Calculated properties

With r²SCAN+rVV10, we obtain for RbUS$_{2}$ [R$\bar{3}$m, rhombohedral] a theoretical energy gap for the semiconducting spin direction of 3.25 eV.